Computed values

PBEsol predicts that VMoGeSi$_3$ (space group Amm2) (at 3 GPa) has an average volume per atom of 13.1 Å³/atom.

PBE+U gives Gd$_2$Pt$_2$In intermetallic (space group Pbam) a lattice parameter a of 7.743 Å, a unit-cell parameter b of 16.09 Å and a unit-cell edge length c of 3.768 Å.